Simulation summary

rVV10 predicts that hexagonal lanthanum sesquioxide ((101̄0) in-plane biaxial strain of +1.6%) has a calculated direct gap Eg,dir of 3.842 eV. Measurements on La2O3 (C-form, Ia-3) find an optical gap of 5.6 eV (film, onset of strong absorption, UV absorption edge).

DD-RSH-CAM gives PbKCsF₆ in P3m1, no. 156 (biaxially strained by -3% in the (0001) plane, cell otherwise fixed) a calculated direct gap Eg,dir of 9.045 eV.

HSE06 hybrid DFT predicts that ordered Sn₀.₂₅Si₀.₇₅ in Pmmn, no. 59 (-4.5% uniaxial strain parallel to [010]) has a calculated direct gap Eg,dir of 0.758 eV.

GW (G0W0 from r²SCAN) gives Mg₂HgBeSe₄ in R3m, no. 160 a calculated direct gap Eg,dir of 1.863 eV.

HSE06 hybrid DFT gives Sn4Ge3Si3 in Imm2 (remark: doubtful) a calculated direct gap Eg,dir of 0.320 eV.

r²SCAN0 gives scandium sesquiselenide in R3̄, no. 148 a calculated direct gap Eg,dir of 3.045 eV. Experimentally, Sc2Se3 (Fddd) has a band gap of 2.13 eV.

WC predicts that Zn₂MgS₃ in P3m1, no. 156 ((0001) in-plane biaxial strain of +0.5%) has a calculated direct gap Eg,dir of 2.163 eV.

HISS predicts that In₃BP₄ in R3m, no. 160 (constrained to the Ga₃BP₄ lattice) (remark: doubtful) has a calculated direct gap Eg,dir of 0.942 eV.